Calculated properties

the study of adsorption in HSE06+D4 (starting from r²SCAN's structures) gives the tetragonal germanium(IV) oxide(100) surface (remark: at this coverage) an adsorption energy of H by HSE06+D4 of 0.668 eV.
the study of adsorption in HSE06+D4 (starting from r²SCAN's structures) predicts that the yttrium monoaluminate perovskite(100) surface has an adsorption energy of H by HSE06+D4 of 0.919 eV.
the study of adsorption in HSE06+D4 (starting from r²SCAN's structures) gives the LaCu4(100) surface [No. 119] an adsorption energy of H by HSE06+D4 of -1.03 eV.
the study of adsorption in HSE06+D4 (starting from r²SCAN's structures) predicts that the DyIr3B2(11-21) surface [No. 191] has an adsorption energy of H by HSE06+D4 of -1.00 eV, an adsorption energy of S by HSE06+D4 of -2.57 eV and an adsorption energy of H less that of S by HSE06+D4 of 1.57 eV.
the study of adsorption in HSE06+D4 (starting from r²SCAN's structures) gives the (110) surface of LiRh2As [Fm-3m] an adsorption energy of H by HSE06+D4 of -0.91 eV, an adsorption energy of CO by HSE06+D4 of -2.21 eV and an adsorption energy of H less that of CO by HSE06+D4 of 1.29 eV.
the study of adsorption in HSE06+D4 (starting from r²SCAN+rVV10's structures) predicts that the (110) surface of chalcopyrite CdSnAs2 [I-42d] (slab: large) has an adsorption energy of H by HSE06+D4 of -0.03 eV.
the study of adsorption in HSE06+D4 (starting from r²SCAN's structures) predicts that the (01-12) surface of ScAlCO [R-3m] (remark: at this coverage) has an adsorption energy of H by HSE06+D4 of -0.31 eV.
the study of adsorption in HSE06+D4 (starting from r²SCAN's structures) predicts that the wurtzite zinc monoxide(10-10) surface (remark: at this coverage) has an adsorption energy of H by HSE06+D4 of 0.366 eV.
the study of adsorption in HSE06+D4 (starting from r²SCAN+rVV10's structures) predicts that the TaNbTe4(010) surface [No. 1] (remark: on one of two sides that nearly tie) has an adsorption energy of H by HSE06+D4 of 0.17 eV.
the study of adsorption in HSE06+D4 (starting from r²SCAN+rVV10's structures) predicts that the (010) surface of Ag2HgGeTe3S [Cm] (remark: at this coverage) has an adsorption energy of H by HSE06+D4 of 0.79 eV.
the study of adsorption in HSE06+D4 (starting from r²SCAN's structures) predicts that the (101) surface of YNiAl3 [Pnma] has an adsorption energy of H by HSE06+D4 of -0.81 eV, an adsorption energy of CO by HSE06+D4 of -2.47 eV and an adsorption energy of H less that of CO by HSE06+D4 of 1.66 eV.
the study of adsorption in HSE06+D4 (starting from r²SCAN's structures) gives the Bi2Fe4O9(100) surface [No. 55] an adsorption energy of H by HSE06+D4 of -0.86 eV.
the study of adsorption in HSE06+D4 (starting from r²SCAN's structures) gives the tricalcium uranate(01-12) surface [No. 148] an adsorption energy of H by HSE06+D4 of -1.00 eV.
the study of adsorption in HSE06+D4 (starting from r²SCAN+rVV10's structures) gives the (0001) surface of Zr3Te2S4 [P3m1] (remark: on one of two sides that nearly tie) an adsorption energy of H by HSE06+D4 of 0.95 eV.
the study of adsorption in HSE06+D4 (starting from r²SCAN's structures) gives the ilmenite-type CuVO3(0001) surface [No. 148] an adsorption energy of H by HSE06+D4 of -0.87 eV.
the study of adsorption in HSE06+D4 (starting from r²SCAN's structures) predicts that the (10-12) surface of Sc2HfN3 [P-3m1] has an adsorption energy of H by HSE06+D4 of -0.36 eV, an adsorption energy of S by HSE06+D4 of -1.43 eV and an adsorption energy of H less that of S by HSE06+D4 of 1.07 eV.
the study of adsorption in HSE06+D4 (starting from r²SCAN's structures) predicts that the Cd2Ga2O5(11-20) surface [No. 160] (remark: at this coverage) has an adsorption energy of H by HSE06+D4 of -1.026 eV.
the study of adsorption in HSE06+D4 (starting from r²SCAN+rVV10's structures) gives the Bi3AsTe3S3(11-20) surface [No. 160] (remark: at this coverage) an adsorption energy of H by HSE06+D4 of 0.46 eV.
the study of adsorption in HSE06+D4 (starting from r²SCAN's structures) gives the scandium digermanide(111) surface [No. 63] an adsorption energy of H by HSE06+D4 of -0.01 eV, an adsorption energy of S by HSE06+D4 of -1.68 eV and an adsorption energy of H less that of S by HSE06+D4 of 1.68 eV.
the study of adsorption in HSE06+D4 (starting from r²SCAN's structures) predicts that the CrSi2-type niobium digermanide(11-21) surface has an adsorption energy of H by HSE06+D4 of -0.20 eV, an adsorption energy of S by HSE06+D4 of -1.74 eV and an adsorption energy of H less that of S by HSE06+D4 of 1.54 eV.
the study of adsorption in HSE06+D4 (starting from r²SCAN's structures) gives the Ta2WOs(110) surface [No. 225] an adsorption energy of H by HSE06+D4 of -1.22 eV.